[GGA-PBEsol] Σ13 (431)[-111] symmetric tilt grain boundary in diamond-cubic Ge (remark: not checked against measurements): interfacial work of separation = 1.68 J/m2
[HSE06 + Boltzmann transport with a constant mean free path] FeSi-type PdGa, r2SCAN structure (remark: the same calculation in r2SCAN missed its lab check): apparent charge-carrier density from the modulus of the mean Hall constant at 295 K = 1.04 ×10²² cm⁻³, Hall mobility μH at 295 K per nanometer of mean free path = 3.80 cm² V⁻¹ s⁻¹
[LAK] Ru vacancy in a stack of amorphous SiO2 between Ru(0001) electrodes with 1.1 more O per nm², 4.2 Å inside the electrode from interface 1, at a site bonded to 12 Ru, 10.5×10¹³ per cm² (remark: one site in one model; only its sign was checked against measurements): Δφbn (positive if EWF rises) = 0.00 eV
[HSE06 on r2SCAN+rVV10 geometries] B-doped wurtzite GaN with B on 8.33% of cation sites, (0001) film at +3% biaxial strain, one quasi-random Ga44B4N48 cell, uniform polarization reversal through the layered hexagonal structure: calculated energy gap (at the transition state) = 3.1 eV
[r²SCAN] In₂O₃ in the amorphous state, O atom (bonded to 3 In; 2.29 Å from the defect) at interstitial H (charge +1; as a hydroxyl; nearest metals In at 2.5 Å, In at 2.6 Å, In at 2.7 Å, In at 2.8 Å and In at 3.0 Å) (remark: not checked against measurements; a learned potential made the glass; without the cell's charged background, about 0.2 eV higher per unit of positive charge; with the core hole its sign may differ): O 1s binding energy shift without final-state effects, relative to the O average in the defect-free film = -0.26 eV, change in the atom's initial-state O 1s binding energy on introducing the defect = -0.15 eV
[LAK ΔSCF on r2SCAN geometries] amorphous oxide with a metal composition of In:Ga:Zn = 2:1:1, O atom (of a hydroxyl; neighbours In at 2.20 Å (which has 5 O), In at 2.27 Å (6 O), In at 2.42 Å (6 O); H at 0.970 Å; 0.97 Å from the defect) at interstitial H (charge +1; as a hydroxyl; nearest metals In at 2.6 Å, In at 2.7 Å, In at 2.7 Å, Zn at 2.8 Å and Ga at 3.2 Å) (remark: a learned potential made the glass; without the cell's charged background, about 0.2 eV higher per unit of positive charge): O 1s chemical shift in binding energy, referenced to the average of all O sites in the defect-free film = 2.34 eV
[r2SCAN+rVV10] Ge-substituted rutile TiO₂ (1 Ge_Ti per 8-f.u. cell), (110) film at +2% biaxial strain, space group C2/m (remark: not checked against measurements; for one orientation of the dopants): total-energy difference (strained minus stress-free cell) = 37.7 meV per formula unit, average in-plane stress (tensile positive) = 8.8 GPa
[HSE] an O vacancy with added S near the interface of amorphous Al2O3 on amorphous InGaZnO4, 2.0 Å into the amorphous Al2O3 from interface 1 (remark: one site in one model; a lower structure may be missing; not checked against measurements): passivation reaction energy (negative if exothermic) exchanging atoms with orthorhombic S8 (Fermi level at mid-gap of amorphous InGaZnO4) = 0.31 eV, passivation reaction energy (negative if exothermic) from H₂S, releasing H₂, Fermi level at mid-gap of amorphous InGaZnO₄ = 0.74 eV
[rev-vdW-DF2//r2SCAN+rVV10] clean (110) surface of tungsten, reaction [CHO2]* + HfCp(NMe2)3 → NMe2* + [CHO2]Hf(C5H5)(NMe2)2* (HfCp(NMe2)3 = (cyclopentadienyl)tris(dimethylamido)hafnium) at a full inhibitor layer of HCOOH (bound by HCOOH → CHO2* + ½ H2; 7.4 per nm²), less one molecule per cell,, 1.48 nm² cell (remark: not checked against measurements; an unconfirmed saddle): ETS relative to the separated reactants = 1.93 eV, ETS − EIS, with the adsorbed state as initial state (IS) = 2.79 eV
[RPBE at r2SCAN's lattice] 3C-SiC (F-43m), interstitial H, 3C polytype, charge -1, Td symmetry: ⟨d(H–Si)⟩ over 4 Si neighbors of the defect H = 1.816 angstrom
[HSE] monoclinic HfO₂ (P2₁/c, monoclinic), C–Cu defect pair (C_O–Cuᵢ), in its lowest form at each charge (remark: not checked against measurements): change in defect formation energy at -1.5% volumetric strain under hydrostatic deformation, charge state -1, Fermi level at the VBM = 257 meV, change in defect formation energy at +1.5% volumetric strain under hydrostatic deformation, charge state -1, Fermi level at the VBM = -224 meV, strain-induced shift in formation energy under -2% in-plane biaxial strain on (001), q = -1, EF = E_VBM = 472 meV, strain-induced shift in formation energy under +2% in-plane biaxial strain on (001), q = -1, EF = E_VBM = -387 meV, formation energy change ΔE_form at the VBM for defect charge -1 (uniaxial stress ∥ [100], -1% strain) = 126 meV, formation energy change ΔE_form at the VBM for defect charge -1 (uniaxial stress ∥ [100], +1% strain) = -116 meV
[ωB97M-V//ωB97X-D3(BJ)] the gas-phase dissociation TiCpH3 → TiH3 + Cp (remark: not checked against measurements; unsure, as CCSD(T) disagrees): BDE(0 K) = 3.80 eV
[ωB97M(2)//PBE0-D3(BJ)] the gas-phase reaction SnH3(CF3) → SnH2(CF3) + H: bond dissociation enthalpy (BDE) at 298 K = 320.7 kJ/mol
[RPBE//rev-vdW-DF2] Al(CH₃)₃Br* on γ-TiAl(110) with Al termination (remark: the same calculation in rev-vdW-DF2 missed its lab check): ΔE_form (ref. Al(s), HBr(g), CH₄(g), H₂(g)) = 0.84 eV
[r2SCAN+rVV10] wurtzite Ga₀.₉₃₅Sc₀.₀₆₅N, 180° domain wall, (101̄0) wall plane, the zigzag inversion boundary IDB*, one random arrangement of 216 sites: single-domain lattice parameter a = 3.198 angstrom, single-domain lattice parameter c = 5.188 angstrom
[r²SCAN] amorphous oxide with a metal composition of In:Ga:Zn = 1:1:2, O atom (bonded to 2 In and 1 Ga; 2.62 Å from the defect) at an O vacancy holding two H (charge +2; as one H on metal and a hydroxyl; the missing O was bonded to 3 In and 1 Zn; nearest metals Zn at 1.9 Å, In at 2.0 Å, In at 2.3 Å, In at 2.9 Å and Zn at 3.7 Å) (remark: not checked against measurements; a learned potential made the glass; without the cell's charged background, about 0.2 eV higher per unit of positive charge; with the core hole its sign may differ): O 1s binding energy shift without final-state effects, relative to the O average in the defect-free film = 0.43 eV, change in the atom's initial-state O 1s binding energy on introducing the defect = 0.14 eV
[optB88-vdW//rev-vdW-DF2] AlH(N(CH₃)₃)(ads) → AlH(ads) + N(CH₃)₃(ads) on CoAl(110) (Al/Co-terminated) (remark: this method puts whole depositions too far uphill): ΔEr (each adsorbed species calculated separately) = 0.42 eV
[r2SCAN-D4//ωB97X-D3(BJ)] the gas-phase dissociative ionization e⁻ + AlH(NiPr2) → AlH⁺ + NiPr2 + 2 e⁻ (remark: not checked against measurements): thermochemical threshold Eth(0 K) = 10.56 eV
[r2SCAN ΔSCF on HSE06 geometries] Si3N4 on the polar faces of GaN, Si atom (bonded to 1 H at 1.48 Å and 3 N at 1.75 to 1.80 Å; 1.0 Å into the amorphous Si3N4 from the interface at the N face (000-1) of GaN) in a stack (remark: atoms' shifts narrowly missed their lab check; one small model of the interface; the frozen core made Si's shifts 12% too large in test molecules): EB − ⟨EB⟩ for Si 2p (average taken inside the amorphous Si₃N₄) = -0.24 eV
[r²SCAN] 3C-SiC:Bi (F-43m, [Bi] = 1.5×10²¹ cm⁻³, 3.12% of Si sites), periodic array of neutral dopants, at the undoped r2SCAN lattice (remark: not checked against measurements): SOC correction to EF − EC in a rigid-band model of the pristine host at equal electron density = 0.000 eV
[r2SCAN+rVV10] 2,2,6,6-tetramethyl-3,5-heptanedione (enol) adsorbed on hydroxylated monoclinic ZrO2(-111), with 4.5 bridging OH per nm², coverage 0.56 per nm², intact (remark: at best metastable, as a reacted form is lower in r2SCAN+rVV10): Q_Bader(adsorbate), net = 0.01 e, vacuum level shift upon adsorption = -0.75 eV
[r2SCAN on r2SCAN+rVV10 geometries] bare amorphous InGaZnO4, reacted AlMe2Cl (split into CH3AlCl (on O) and CH3 (on O)), coverage 0.86 per nm² (remark: one small patch, and a learned potential made the glass; other products may be lower): adsorbate-induced vacuum level shift relative to the adsorbate-free surface = -0.79 eV
[LAK + Boltzmann transport with a constant mean free path] KRh₂P₂ (I4/mmm, tetragonal), r2SCAN structure (remark: the same calculation in r2SCAN missed its lab check; a component's sign depends on the scattering that is assumed; so anisotropic that a polycrystal's value can lie far from the mean; numerically unsure, as it hardly conducts in one direction): ordinary Hall coefficient R0 at 295 K in a weak field parallel to a (negative for electron-like carriers) = -3.28 ×10⁻¹⁰ m³/C, initial slope dρ_H/dB of the ordinary Hall resistivity at 295 K for B ∥ c (negative if electron-like) = -7.25 ×10⁻¹⁰ m³/C, directional mean of the ordinary Hall coefficient for ωcτ ≪ 1 at 295 K (RH < 0 for electrons) = -4.60 ×10⁻¹⁰ m³/C
[GGA-PBEsol] WSi₂ (I4/mmm, tetragonal), randomly located tungsten vacancy defects (V_W), 12.2 per 100 lattice sites, or 37% of the W sites (remark: many defects may have changed form on relaxing; a cell changed shape, which a film might not allow): rms displacement u_rms of atoms from their lattice sites = 0.33 angstrom, largest principal strain against the perfect crystal at equal volume (in any cell, uncertain by up to 2 points) = 3.2 %
[r2SCAN+rVV10] oxygen-deficient ferroelectric o-phase Hf₀.₅Zr₀.₅O₂ (Pca2_1), uncompensated, O-site vacancy fraction 1.56%, (111) film at 0% biaxial strain, one quasi-random Hf16Zr16O63 cell: mean Bader net atomic charge on hafnium = 2.73 e, mean Bader net atomic charge on zirconium = 2.61 e, mean Bader net atomic charge on oxygen = -1.36 e
[harmonic transition-state theory on RPBE//rev-vdW-DF2] dissociation of adsorbed CH₃I into CH₃* and I* on Si-terminated NbSi₂(101̄2): base-10 logarithm of the forward reaction rate constant in s⁻¹ at 200 °C = 3.7, base-10 logarithm of the forward reaction rate constant in s⁻¹ at 300 °C = 5.3, base-10 logarithm of the forward reaction rate constant in s⁻¹ at 400 °C = 6.4, log10 of the site-normalized backward rate constant in s⁻¹ at unit coverages, 300 °C = -7.3, base-10 logarithm of the reactive sticking coefficient at 300 °C = -9.8
[RPBE on rescaled r2SCAN geometries] CoSi (P2₁3, cubic), free-standing [111] NW (diameter 0.42 nm), 10 atoms per repeat, as Co5Si5, 300 K, current along the wire (remark: not checked against measurements; partly reconstructed from the ideal cut; a lower magnetic state may have been missed): ballistic Landauer conductance = 1.15 G₀, G_ballistic/A = 0.622 ×10¹⁵ S/m², ballistic G/A as a fraction of the bulk value = 8.07, electrical conductivity normalized to the bulk value for the same constant relaxation time = 9.89, majority-spin fraction of the ballistic conductance = 65 %
[LC-ωPBE-D3(BJ)/SMD//B3LYP-D4 with no outer waters] aqueous conversion of [Co(C2H4O7P2)(H2O)4]²⁻ (octahedral, quartet, ligand bound by 2 phosphoryl O, protonated at alcohol O) to [Co(C2H5O7P2)(OH)(H2O)]²⁻ (tetrahedral, quartet, ligand bound by 2 phosphoryl O, protonated at alcohol O and phosphoryl O), balanced by liquid water; ligand, in any protonation state: 1-hydroxyethane-1,1-diphosphonate (remark: not checked against measurements): standard Gibbs energy change at 25 °C = -3.9 kJ/mol
[r2SCAN+rVV10] fluorinated m-HfO₂(1̄11) with 18.3 F/nm², reaction Hf(py)* + pyridine(g) → Hf(py)2* (py = pyridine) at a top Hf atom (originally bonded to already come out onto the surface, 6.3 Å from its site, and has 6 F), in a rebuilt form of the surface, 1.31 nm² cell (remark: not checked against measurements; crowded by its periodic images; the surface has many rebuilt forms, and lower ones may exist; the surface is metastable, as it has a lower form): reaction energy for uptake of the ligand = -1.80 eV
[r2SCAN ΔSCF on r2SCAN+rVV10 geometries] gaseous (dimethylamino)trimethylsilane (SiMe3(NMe2)), N atom (bonded to 2 C and Si), isolated molecule: N 1s binding energy (referenced to the vacuum level, calibrated to one measured line) = 403.73 eV, N 1s BE shift from N with 3 bonded H neighbors in NH₃ vapor = -1.79 eV, N 1s XPS shift due to initial-state effects, relative to N with 3 bonded H neighbors in NH₃ vapor = -0.16 eV, final-state component ΔE_final of the N 1s shift from N bonded to 3 H in NH₃ gas = -1.63 eV
[r2SCAN+rVV10 with HSE06 band edges + a hydrogenic model with r2SCAN's band mass] zinc-blende GaSb, Te substitutional on Sb (TeSb) (remark: an unsure finite-size correction; spin-orbit coupling matters here, and is left out; this method missed its lab check): charge-state transition level (0/+1) referenced to the VBM = 0.88 eV, charge-state transition level (0/+1) under the CBM = 0.00 eV
[r2SCAN-D4//ωB97X-D3(BJ)] gas-phase dissociative electron attachment e⁻ + Ir(EtCp)(CO) → Ir(CO)⁻ + EtCp (remark: not checked against measurements; a ground state's spin is unsure): thermochemical threshold Eth(0 K) = 1.97 eV